Computed values

Si(111) surface capped with one H per outermost atom and then modified by adding HF at an areal density of 3.5 nm⁻², recoil ejection of F from the surface, 4.66 eV F recoil perpendicular to and away from the surface, site 0.28 Å below the outermost atom, 1 F–Si surface bond, cell area 1.15 nm², 0 K, one run by r2SCAN molecular dynamics (remark: may be off, as the trajectory didn't conserve energy well) => ΔE$_{pot}$ at 435.51 fs 3.88 eV
clean amorphous HfO$_{2}$ after replacing O with 2 F at 2.5 nm⁻², recoil ejection of HfF from the surface, 17.96 eV recoil along the outward surface normal applied to HfF as a unit, bridging ligands included, 3 Hf-O, 3 Hf-F and 1 F-Hf surface bonds, Hf 2.83 Å beneath the topmost atom, 1.19 nm² supercell, T = 0 K, single MD trajectory by r2SCAN molecular dynamics (remark: may be off, as the trajectory didn't conserve energy well; a learned potential made the glass) => ΔE$_{pot}$ at 14.07 fs 2.65 eV, ΔE$_{pot}$ at 26.33 fs 5.22 eV, ΔE$_{pot}$ at 42.69 fs 7.43 eV, ΔE$_{pot}$ at 63.1 fs 8.88 eV, ΔE$_{pot}$ at 87.46 fs 9.60 eV, ΔE$_{pot}$ at 115.94 fs 11.65 eV